r2SCAN meta-GGA run on K₂PdSe₂ (space group Cmc2₁) finished: heat of formation = -1.0 eV/atom